Calculated properties

We ran RPBE//rev-vdW-DF2 on the reaction IrCp(CO)2* → Ir(CO)2* + (Cp)* on Ir(111) precovered with 5.6 NH per nm² (supercell area of 1.61 nm²) (remark: the layer rearranges into a lower form than its reference; the layer has a lower arrangement that the search missed; the barrier may be too high, as the path starts above the reactants' lowest state; counts from the reactant's rearranged layer; the top may be too high, as its layer is in a higher form than the reactant's; the search may have missed a lower arrangement of the layer; no saddle was found on the path) and found that its maximum energy along the proposed reaction path, relative to the adsorbed reactant is 2.36 eV. We ran RPBE on rescaled rev-vdW-DF2 geometries on migration of atomic carbon into the Rh(211) stepped surface (1.4 × 10¹⁴ C atoms/cm², from the preferred adsorption site to the preferred site up to 2.15 Å below the surface) (remark: the same calculation in rev-vdW-DF2 missed its lab check) and found that its overall activation energy (no ZPE) is 1.41 eV. We ran r2SCAN on HSE06 geometries on a Hf substitutional on Al neighboring a N-site vacancy (HfAl–VN) in AlN (aluminum nitride) (q = +1, S = 1/2, approximate Cs symmetry) and found that its net unpaired spin on all aluminum atoms combined is 0.39 electrons, its net unpaired spin on all hafnium atoms combined is 0.35 electrons and its net unpaired spin on all nitrogen atoms combined is 0.26 electrons. When gaseous Cu(nacnac)(CO) (name: carbonyl(N,N'-dimethyl-2,4-pentanediiminato)copper) is calculated with binary-encounter-Bethe (BEB) theory on G0W0 levels//ωB97X-D3(BJ) (remark: not checked against measurements), the total electron impact ionisation cross-section at 50 eV is 27.6 Å², the total electron impact ionisation cross-section at 70 eV is 29.9 Å², the total electron impact ionisation cross-section at 100 eV is 29.8 Å², the total electron impact ionisation cross-section at 200 eV is 25.0 Å², the total electron impact ionisation cross-section at 500 eV is 15.5 Å² and the total electron impact ionisation cross-section at 1000 eV is 9.68 Å². We ran PBEsol ΔSCF on HSE06 geometries on an O atom (bonded to 2 Si at 1.60 to 1.64 Å with an angle of 123°; 3.5 Å from the defect's centre; 5.9 Å into the amorphous SiO2 from the other interface) at an O vacancy (charge 0; 5.7 Å into the amorphous SiO2 from the interface) in a stack of bilayer model 2 of a-SiO2 on top of a-InGaZnO4 (remark: atoms' shifts narrowly missed their lab check; one small model of the interface; includes this model's interface dipole) and found that its O 1s binding energy shift relative to the average inside the defect-free amorphous InGaZnO4 is 1.28 eV, its O 1s binding energy shift due to initial-state effects, relative to the line averaged over the interior of the amorphous InGaZnO4 before the defect is introduced is -0.54 eV and its final-state term in ΔEB(O 1s), taking the interior mean of the defect-free amorphous InGaZnO4 as zero is 1.82 eV. We ran transition-state theory on HSE06-D3(BJ)//r2SCAN+rVV10 on the etch step (*O)2Si(CH3)2 + HF(g) + NH3(g) → (*O)2SiF(CH3) + CH4(g) + NH3(g) (HF replacing CH3, with NH3 as the proton's relay) on amorphous SiO2 slab with 4.1 Si-bound CH3 groups per nm² of surface (Si site with initial bond lengths Si-O 1.64, 1.65 Å and Si-C 1.84, 1.85 Å, breaking the 1.84 Å bond, 1.45 nm² cell) (remark: r2SCAN+rVV10 missed its lab check on barriers; a higher saddle may lie on the way; may include the release of crowding strain; one patch of a glass that a learned potential made; one site of one small amorphous model) and found that its log10 of the rate constant in s⁻¹ for reaction from the adsorbed state at 25 °C is -17.2, its log10 of the rate constant in s⁻¹ for reaction from the adsorbed state at 250 °C is -4.9 and its log10 of the rate constant in s⁻¹ for reaction from the adsorbed state at 600 °C is 1.5. We ran HISS on nitrogen substituting for oxygen in amorphous indium gallium zinc oxide (In:Ga:Zn = 2:3:1) (oxygen position formerly bound to one gallium (1.98 Å) and three indium atoms (2.14, 2.20, 2.28 Å)) (remark: a learned potential made the glass; not checked against measurements, and a related check on crystals missed; one site in one model) and found that its (1-/1+) thermodynamic transition level below the conduction band edge is 0.87 eV and its (1-/1+) thermodynamic transition level above the valence band edge is 2.55 eV. We ran r2SCAN on Ca on Ga's site next to a vacancy of O in beta-Ga2O3 [C2/m] (on the O site with 3 Ga neighbours at a mean 1.91 Å and the Ga site with 6 O neighbours at a mean 2.00 Å, net spin 0 μB at charge +1 and 1 μB at charge 0) (remark: one charge is never the lowest (negative U); one vibration describes it poorly; the host also self-traps holes; from an extrapolated curve; such barriers missed their lab check, and real ones can be far lower) and found that its nonradiative hole capture barrier in the Marcus approximation, charge state 0 before capture is 0.01 eV. We ran r2SCAN on HSE06 geometries on Cl on O's site in cubic Y2O3 [Ia-3] (charge -1, spin 1, about C1 symmetry, nucleus: Y with 6 O at 2.23 to 2.37 Å, 3.53 Å from the atom with the most spin, mean of 2 alike) (remark: hardly checked against measurements for such a metal; the orbital term is left out, and may be large; the isotropic part lacks core polarization) and found that its ⁸⁹Y isotropic hyperfine coupling constant is -11.1 MHz and its anisotropic ⁸⁹Y hyperfine parameter b (A∥ = a + 2b) is -1.74 MHz. When an O vacancy near the Al2O3/As-terminated In0.5Ga0.5As(001) interface (5.2 Å deep in a-Al2O3 from interface 1 (top As-terminated (001) surface of In0.5Ga0.5As), 3-fold Al-coordinated site) is calculated with HSE06 (remark: one site in one model; one charge is only metastable; the glass itself may hold the carrier; not converged with the cell's size; a lower structure may be missing; this method missed its lab check; includes rebonding), the total mass-weighted displacement, +2/+1 is 4.8 amu^½ Å. When an In atom (bonded to 5 O; 3.69 Å from the defect) at an O vacancy holding one H (charge +1; as H on metal; the missing O was bonded to 3 In; nearest metals In at 1.9 Å, In at 2.0 Å, In at 2.1 Å, In at 3.6 Å and In at 3.7 Å) in amorphous ternary oxide containing indium and zinc in a mole ratio of 5 to 1 is calculated with HSE06 on r2SCAN geometries (remark: such values missed their lab check, which had only other elements; a learned potential made the glass), the indium-115 quadrupolar coupling C_Q is 247 MHz. We ran HSE06 on a C substitutional on N neighboring a Mg substitutional on Si (CN–MgSi) in beta-N4Si3 (ground-state structure at each charge state q) (remark: the pair may not be bound; the supercell may bias an open shell's anisotropy; not checked against measurements) and found that its gradient of formation energy against tensile biaxial strain, (001) plane, charge -2, p-type limit (EF at VBM) is -260 meV/%, its rate of change of the formation energy with uniaxial-stress tensile strain along [100], q = -2, Fermi energy at the valence band edge, lowest value over orientations is -115 meV/% and its strain coefficient of the formation energy (tension positive) for uniaxial loading along [100] with free lateral relaxation, most positive over orientations, charge -2, Fermi level at EV is -37 meV/%. When the aqueous conversion of [LaF2(OH)(H2O)5] (distorted square antiprismatic, singlet) to [LaF2(OH)(H2O)2] (trigonal bipyramidal, singlet) (balanced with H2O(l)) is calculated with PBE0-D3(BJ)/SMD//B3LYP-D4 with no outer waters (remark: not checked against measurements), the Gibbs energy change under standard-state conditions at 25 °C is -28.3 kJ mol⁻¹. When InN (P63mc) with O on 2.78% of the N sites (8.9×10²⁰ cm⁻³) (periodic array of neutral dopants, at the undoped r2SCAN lattice, no spin-orbit coupling) is calculated with TASK on r2SCAN geometries (remark: the same calculation in HSE06 missed its lab check), the Fermi energy referenced to the VBM is 2.031 eV, the optical band gap widening is 1.609 eV, the m*e,opt is 0.393 m0 and the ħω_p is 1.77 eV. When a Si atom (bonded to 3 N at 1.76 to 1.83 Å and 1 Si at 2.58 Å; 1.3 Å from the defect's centre; 3.3 Å into the amorphous Si3N4 from the interface at the N face (000-1) of Al0.25Ga0.75N) at an N vacancy (charge +1; 4.0 Å into the amorphous Si3N4 from the interface at the N face (000-1) of Al0.25Ga0.75N) in a stack of Si3N4 on the polar faces of Al0.25Ga0.75N is calculated with r2SCAN ΔSCF on HSE06 geometries (remark: atoms' shifts narrowly missed their lab check; one small model of the interface; the frozen core made Si's shifts 12% too large in test molecules), the Si 2p binding energy shift relative to the average inside the defect-free amorphous Si3N4 is -0.47 eV. When the removal of one surface atom as GaBr3(g) on GaN(10-10), with one NH2 on each top Ga and one H on each top N, after replacing 6.1 NH2 per nm² by Br (0.99 nm² cell) is calculated with r2SCAN+rVV10 (remark: not checked against measurements; an upper bound), the energy of removal at the most favourable site found, using surface ligands where any are needed is 4.98 eV. We ran binary-encounter-Bethe (BEB) theory on G0W0 levels//ωB97X-D3(BJ) on gaseous IrCp(NCMe) (name: (acetonitrile)(cyclopentadienyl)iridium) (remark: not checked against measurements) and found that its Maxwellian electron-impact ionization rate coefficient at Te = 2 eV is 1.5e-15 m³/s, its Maxwellian electron-impact ionization rate coefficient at Te = 3 eV is 9e-15 m³/s, its Maxwellian electron-impact ionization rate coefficient at Te = 5 eV is 4.6e-14 m³/s and its Maxwellian electron-impact ionization rate coefficient at Te = 10 eV is 2.1e-13 m³/s. We ran ωB97M-V//ωB97X-D3(BJ) on gaseous IrH(CH3)Cl3 (remark: a species has a lower, rearranged form; strong spin-orbit coupling is left out) and found that its ΔEST (triplet minus singlet) is 20.9 kJ mol⁻¹. We ran r2SCAN on an In atom (bonded to 5 O; 3.01 Å from the defect) at interstitial H (charge +1; as a hydroxyl; nearest metals In at 2.5 Å, In at 2.6 Å, In at 2.8 Å, Ga at 2.9 Å and In at 3.0 Å) in amorphous ternary oxide containing indium and gallium in a mole ratio of 2 to 1 (remark: not checked against measurements; a learned potential made the glass; includes a lasting rearrangement of the glass; without the cell's charged background, about 0.2 eV higher per unit of positive charge; with the core hole its sign may differ) and found that its In 1s binding energy shift in the initial-state approximation, relative to the In mean in the pristine film is -0.27 eV and its initial-state contribution to the In 1s binding energy shift, referenced to the same atom with no defect present is -0.11 eV. We ran HSE06-D3(BJ) on r2SCAN+rVV10 geometries on one F atom on free-standing monovacancy (V_C) graphene (remark: r2SCAN+rVV10 missed the one such barrier measured; partly strain, at r2SCAN+rVV10's lattice constant) and found that its ETS for crossing the sheet vs an adatom on the pristine sheet is -0.35 eV. We ran LAK on r2SCAN geometries on an H atom (of a hydroxyl; nearest O at 0.967 and 2.42 Å; its O has Ga at 2.01 Å (which has 5 O), Ga at 2.11 Å (5 O), Zn at 2.19 Å (4 O)) at interstitial H (charge -1; as a hydroxyl; nearest metals Ga at 2.5 Å, Zn at 2.6 Å, Ga at 2.7 Å, Zn at 2.8 Å and Ga at 3.0 Å) in amorphous Ga-Zn oxide (Ga:Zn = 5:1) (remark: such values missed their lab check, which had only other elements; a learned potential made the glass; metals trap two of the electrons) and found that its ²H quadrupole coupling C_Q (eQV_zz/h) is 0.296 MHz and its quadrupole asymmetry parameter η is 0.01. We ran HSE06 on a F substitutional on O neighboring a Ti substitutional on Mg (FO–TiMg) in MgO (magnesium oxide) (charge 0, spin 3/2, about Cs symmetry, nucleus: F with 3 Mg at 2.00 to 2.04 Å and 1 Ti at 2.28 Å, part of the defect, 2.28 Å from the atom with the most spin) and found that its local spin population from Voronoi analysis is 0.117 electrons, its spin-up minus spin-down s occupation in the atom's PAW sphere is 0.006 electrons and its integrated p spin density inside the atomic PAW sphere is 0.025 electrons. We ran harmonic transition-state theory on RPBE//rev-vdW-DF2 on the reaction MoO2Br2* → MoOBr2* + O* on Mo(321) precovered with 5.4 Si per nm² (1.11 nm² cell) (remark: may be too fast, as any rise to the separated fragments isn't counted) and found that its log10 γ at 300 °C, γ = reaction probability per gas-surface collision is 0.0. We ran RPBE//r2SCAN+rVV10 on the ligand transfer F* + SiHCl(CH3)2 → Cl* + SiHF(CH3)2, which hands Cl to a top Zr atom (originally bonded to 6 F) on amorphous form of ZrF4 (1.39 nm² supercell) (remark: r2SCAN+rVV10 missed its lab check on barriers; one site of one small amorphous model) and found that its intrinsic activation energy (relative to the adsorbed reactant) is 0.50 eV, its transition-state energy vs. reactants at infinite separation is 0.93 eV, its reverse activation barrier relative to the adsorbed products is 0.65 eV and its overall activation barrier including product desorption (maximum energy increase from any state to a subsequent one) is 0.93 eV. We ran HSE06 on an Al substitutional neighboring a Se substitutional (AlSi–SeSi) in Si (charge 0, spin 1/2, about C3v symmetry, nucleus: Se with 3 Si at 2.50 to 2.51 Å and 1 Al at 2.55 Å, part of the defect, 2.5 Å from the atom with the most spin) (remark: probably depends on the cell's size; the isotropic part lacks core polarization; in a test radical the isotropic part was over 25% off the all-electron value) and found that its isotropic ⁷⁷Se hyperfine coupling constant is 1370 MHz and its ⁷⁷Se anisotropic HFCC A_dip (A∥ = A_iso + 2A_dip) is 17.0 MHz. When the surface dissociation step CH2CHCHCH2* + * → CH2CHCHCH* + H* on Hf/N-terminated HfN(100) is calculated with r2SCAN+rVV10//rev-vdW-DF2 (remark: the same calculation in rev-vdW-DF2 missed its lab check), the forward activation barrier from the adsorbed reactant is 1.79 eV and the apparent activation energy relative to the gas-phase reactant is -1.17 eV. We ran HSE06 on r2SCAN+rVV10 geometries on polar orthorhombic (Pca21) ZrO2 with La on 6.25% of the cation sites and compensating vacancies on 1.56% of the O sites (clamped to the polar phase's (001) plane at 0% biaxial strain, in its own lowest orientation, one quasi-random Zr30La2O63 cell) (remark: not checked against measurements) and found that its energy relative to the polar orthorhombic Pca2_1 film is 0.0 meV per formula unit. We ran HSE06 on a Ba substitutional on Hf neighboring a Zr substitutional on Hf (BaHf–ZrHf) in m-HfO2 (charge -1, spin 1/2, about C1 symmetry, nucleus: O with 1 O at 2.04 Å and 4 Hf at 2.12 to 2.74 Å, with the most spin) (remark: this charge is never the stable one) and found that its isotropic hyperfine parameter a for ¹⁷O is -85.8 MHz, its ¹⁷O dipolar hyperfine coupling T (A∥ = a_iso + 2T) is -85.4 MHz, its e²qQ/h for ¹⁷O is -7.48 MHz, its η is 0.12, its local spin population from Voronoi analysis is 0.519 electrons and its spin-up minus spin-down s occupation in the atom's PAW sphere is 0.014 electrons. When gaseous Si(O)Me (name: methyloxosilicon) is calculated with binary-encounter-Bethe (BEB) theory on G0W0 levels//ωB97X-D3(BJ) (remark: not checked against measurements), the total electron impact ionisation cross-section at 70 eV is 8.02 Å², the total electron impact ionisation cross-section at 100 eV is 7.81 Å², the total electron impact ionisation cross-section at 200 eV is 6.20 Å², the total electron impact ionisation cross-section at 500 eV is 3.64 Å² and the total electron impact ionisation cross-section at 1000 eV is 2.20 Å². We ran RPBE ΔSCF on r2SCAN+rVV10 geometries on a Mo atom (bonded to 6 F) of intact adsorbed MoF6 on CoSi2(111) (bare, Si-Co-Si termination) (surface concentration Γ = 0.91 nm⁻²) (remark: its lab check passed, but had no case like this; partly dissociated, with a bond stretched by over 18%; its calibration, in a metal, may not carry over; at best metastable, as a reacted form is lower; about the mean of a spin-split line; less sure for a transition metal in a compound) and found that its Mo 3d5/2 core-level binding energy relative to EF (calibrated against one experimental peak) is 229.28 eV. We ran r2SCAN with half a core hole on an O atom (neighbours Ga at 1.81 Å (which has 4 O), Ga at 1.96 Å (5 O), Ga at 1.98 Å (5 O)) in amorphous ternary oxide containing indium and gallium in a mole ratio of 1 to 5 (no defects, quench #2, broadening = 1 eV, energy calibrated to expt. ZnO peak) (remark: such values missed their lab check; a learned potential made the glass) and found that its X-ray absorption onset E_onset at the O K edge (0.25 Mb criterion) is 532.02 eV, its E_centroid (O K-edge XAS, 528–548 eV) is 539.49 eV, its O K-edge XAS peak position (1st of 2 peaks) is 533.8 eV and its O K-edge photoabsorption peak location (no. 2 of 2) is 541.1 eV. We ran PBEsol ΔSCF on HSE06 geometries on a Zn atom (bonded to 5 O at 1.97 to 2.08 Å; bonded to the added O; 0.4 Å into the amorphous In3GaZn2O8 from the interface) at interstitial O (charge -2; 0.8 Å into the amorphous In3GaZn2O8 from the interface) in a stack of amorphous HfO2 on amorphous In3GaZn2O8 (remark: atoms' shifts narrowly missed their lab check; one small model of the interface; includes a wider rearrangement of the stack) and found that its Zn 2p binding energy shift relative to the average inside the defect-free amorphous In3GaZn2O8 is -0.53 eV, its Zn 2p binding energy shift due to initial-state effects, relative to the line averaged over the interior of the amorphous In3GaZn2O8 before the defect is introduced is -0.47 eV and its final-state term in ΔEB(Zn 2p), taking the interior mean of the defect-free amorphous In3GaZn2O8 as zero is -0.06 eV.